Calculated properties

When a bromine-on-selenium substitution (Br_Se) in Te2Se [C2] (1 out of 8) is calculated with PET-OMAD-S+D3(BJ) (machine-learned potential) (remark: doubtful), the substitution energy E_sub is -0.59 eV.
When a substitutional arsenic impurity (As_Sn) in bct tin [I4/mmm] (1 out of 32) is calculated with PBEsol (remark: doubtful), the substitution energy E_sub is -0.09 eV.
When a lead-on-indium substitution (Pb_In) in Ga2InPAs2 [P3m1] (1 out of 4) is calculated with PBE+D3 (remark: doubtful: it includes the strain energy of another functional's geometry), the substitution energy E_sub is 1.21 eV.
We ran SevenNet-l3i5+D3(BJ) (machine-learned potential) on Ga substituting for Sn in 1T-SnSe2 [P-3m1] (1 in 9) and found that its substitution energy E_sub is 0.32 eV.
We ran rev-vdW-DF2 on a vanadium-on-zirconium substitution in WZrSe2Te2 [P3m1] (1 out of 4) and found that its substitution energy E_sub is 1.29 eV.
We ran SevenNet-l3i5 (machine-learned potential) on a platinum-on-nickel substitution (Pt_Ni) in NiCoSi4 [R-3m] (1 out of 4) and found that its substitution energy E_sub is -0.06 eV.
When an arsenic-on-silicon substitution (As_Si) (site 2 of 2) in Ge3Si [P3m1] (1 out of 8) is calculated with PBE (remark: doubtful: it includes the strain energy of another functional's geometry), the substitution energy E_sub is 0.27 eV.
When Hg substituting for Al (site 1 of 2) in In5Al2P7 [Cm] (1 in 6) is calculated with PW91 (remark: doubtful: it includes the strain energy of another functional's geometry), the substitution energy E_sub is 1.79 eV.
When a titanium-on-molybdenum substitution (Ti_Mo) in MoWCr2N4 [P3m1] (1 out of 4) is calculated with PBEsol (remark: doubtful: it includes the strain energy of another functional's geometry), the substitution energy E_sub is -2.49 eV.
When an antimony-on-silicon substitution (Sb_Si) in NiCo3Si8 [Pm-3m] (1 out of 16) is calculated with PET-OMAD-S (machine-learned potential), the substitution energy E_sub is 1.80 eV.
When a silicon-on-antimony substitution (Si_Sb) (next to 1 Cu and 3 Mg) in CuMgSrSb2 [P3m1] (1 out of 12) is calculated with PET-OMat-S (machine-learned potential), the substitution energy E_sub is 1.33 eV.
When a zinc-on-indium substitution (Zn_In) in Al2InSc2N5 [R3m] (1 out of 4) is calculated with r2SCAN+rVV10+SOC (remark: doubtful: it includes the strain energy of another functional's geometry), the substitution energy E_sub is 0.79 eV.
When a tungsten-on-molybdenum substitution (W_Mo) (site 2 of 4) in Mo4SSe7 [P3m1] (1 out of 12) is calculated with rev-vdW-DF2, the substitution energy E_sub is 0.38 eV.
We ran PBEsol+D3(BJ) on a gallium-on-lead substitution (Ga_Pb) in 2H-lead iodide (-0.75% biaxial strain in the (0001) plane, 1/9 doping) (remark: doubtful: it includes the strain energy of another functional's geometry) and found that its substitution energy E_sub is 1.13 eV.
We ran MACE-MPA-0 (machine-learned potential) on an aluminum-on-indium substitution (Al_In) in InSc3N4 [I4/mmm] (1 out of 4) and found that its substitution energy E_sub is -2.41 eV.
When an arsenic-on-oxygen substitution (As_O) (next to 6 Mg) in ZnCdMg6O8 [P4/mmm] (1 out of 16) is calculated with PBE+D3(BJ) (remark: doubtful: it includes the strain energy of another functional's geometry), the substitution energy E_sub is 8.76 eV.